{"compound": "amorphous In-Ga oxide (In:Ga = 2:1)", "system": "In atom (bonded to 5 O; 3.98 Å from the defect) at an O vacancy (charge 0; the missing O was bonded to 2 In and 1 Ga; nearest metals Ga at 1.5 Å, In at 1.9 Å, In at 2.4 Å, In at 3.2 Å and Ga at 3.3 Å)", "method": "DFT-r2SCAN", "remark": "not checked against measurements; a learned potential made the glass; with the core hole its sign may differ", "In 1s binding energy shift without final-state effects, relative to the In average in the defect-free film [eV]": -0.07, "initial-state In 1s core-level binding energy shift relative to the same atom in the defect-free structure [eV]": -0.01}
{"compound": "amorphous In2O3", "system": "In atom (bonded to 6 O; to 5 O without the defect; 2.54 Å from the defect) at interstitial H (charge -1; as a hydroxyl; nearest metals In at 2.4 Å, In at 2.5 Å, In at 2.7 Å, In at 2.9 Å and In at 2.9 Å)", "method": "DFT-r2SCAN", "remark": "not checked against measurements; a learned potential made the glass; it may ionize in a larger cell; metals trap two of the electrons, and in HSE06 such forms are almost never as stable as charge +1; includes a lasting rearrangement of the glass; without the cell's charged background, about 0.2 eV higher per unit of positive charge; with the core hole its sign may differ", "In 1s binding energy shift without final-state effects, relative to the In average in the defect-free film [eV]": 0.35, "initial-state In 1s core-level binding energy shift relative to the same atom in the defect-free structure [eV]": 0.04}
{"compound": "amorphous In-Ga-Zn oxide (In:Ga:Zn = 3:1:1)", "system": "In atom (bonded to 5 O; 2.71 Å from the defect) at interstitial H (charge -1; as H on metal; nearest metals Zn at 1.6 Å, In at 2.0 Å, In at 2.7 Å, Ga at 3.1 Å and In at 3.4 Å)", "method": "DFT-r2SCAN", "remark": "not checked against measurements; a learned potential made the glass; usually not the lowest form at this charge; without the cell's charged background, about 0.2 eV higher per unit of positive charge; with the core hole its sign may differ", "In 1s binding energy shift without final-state effects, relative to the In average in the defect-free film [eV]": -0.17, "initial-state In 1s core-level binding energy shift relative to the same atom in the defect-free structure [eV]": -0.06}
{"compound": "amorphous indium gallium zinc oxide with an atomic ratio of In:Ga:Zn = 2:1:1", "system": "In atom (bonded to 5 O; 3.65 Å from the defect) at an O vacancy with one H 2.3 Å away (charge -1; as H on metal; the missing O was bonded to 1 In and 2 Ga; the metals nearest to the vacant site are Ga at 1.7 Å, In at 1.7 Å, Ga at 2.2 Å, Zn at 3.2 Å and In at 3.2 Å)", "method": "DFT-r2SCAN", "remark": "not checked against measurements; a learned potential made the glass; it may ionize in a larger cell; metals trap two of the electrons, and in HSE06 such forms are almost never as stable as charge +1; without the cell's charged background, about 0.2 eV higher per unit of positive charge; with the core hole its sign may differ", "In 1s binding energy shift without final-state effects, relative to the In average in the defect-free film [eV]": 0.29, "initial-state In 1s core-level binding energy shift relative to the same atom in the defect-free structure [eV]": 0.06}
{"compound": "amorphous indium gallium zinc oxide with an atomic ratio of In:Ga:Zn = 4:1:1", "system": "In atom (bonded to 5 O; to 6 O without the defect; 2.46 Å from the defect) at an O vacancy (charge 0; the missing O was bonded to 2 In and 1 Ga; nearest metals Ga at 1.6 Å, In at 1.8 Å, In at 2.5 Å, In at 3.3 Å and In at 3.5 Å)", "method": "DFT-r2SCAN", "remark": "not checked against measurements; a learned potential made the glass; with the core hole its sign may differ", "In 1s binding energy shift without final-state effects, relative to the In average in the defect-free film [eV]": 0.24, "initial-state In 1s core-level binding energy shift relative to the same atom in the defect-free structure [eV]": 0.39}
{"compound": "a-InZnO (In:Zn = 2:1)", "system": "In atom (bonded to 5 O; 3.43 Å from the defect) at an O vacancy holding one H (charge -1; as H on metal; the missing O was bonded to 2 In and 1 Zn; nearest metals In at 1.4 Å, In at 2.0 Å, Zn at 3.1 Å, Zn at 3.2 Å and In at 3.7 Å)", "method": "DFT-r2SCAN", "remark": "not checked against measurements; a learned potential made the glass; metals trap two of the electrons, and in HSE06 such forms are almost never as stable as charge +1; includes a lasting rearrangement of the glass; without the cell's charged background, about 0.2 eV higher per unit of positive charge; with the core hole its sign may differ", "In 1s binding energy shift without final-state effects, relative to the In average in the defect-free film [eV]": 0.19, "initial-state In 1s core-level binding energy shift relative to the same atom in the defect-free structure [eV]": -0.12}
{"compound": "amorphous indium gallium zinc oxide with an atomic ratio of In:Ga:Zn = 3:2:1", "system": "In atom (bonded to 4 O; to 6 O without the defect; 3.55 Å from the defect) at an O vacancy (charge +2; the missing O was bonded to 1 In and 2 Ga; nearest metals Ga at 1.9 Å, Ga at 2.1 Å, In at 2.1 Å, In at 3.3 Å and Ga at 3.5 Å)", "method": "DFT-r2SCAN", "remark": "not checked against measurements; a learned potential made the glass; includes a lasting rearrangement of the glass; without the cell's charged background, about 0.2 eV higher per unit of positive charge; with the core hole its sign may differ", "In 1s binding energy shift without final-state effects, relative to the In average in the defect-free film [eV]": 0.68, "initial-state In 1s core-level binding energy shift relative to the same atom in the defect-free structure [eV]": 0.56}
{"compound": "amorphous indium gallium zinc oxide with an atomic ratio of In:Ga:Zn = 10:1:1", "system": "In atom (bonded to 6 O; 3.62 Å from the defect) at interstitial H (charge +1; as a hydroxyl; nearest metals In at 2.7 Å, In at 2.7 Å, In at 2.9 Å, Zn at 3.1 Å and In at 3.1 Å)", "method": "DFT-r2SCAN", "remark": "not checked against measurements; a learned potential made the glass; without the cell's charged background, about 0.2 eV higher per unit of positive charge; with the core hole its sign may differ", "In 1s binding energy shift without final-state effects, relative to the In average in the defect-free film [eV]": -0.19, "initial-state In 1s core-level binding energy shift relative to the same atom in the defect-free structure [eV]": 0.01}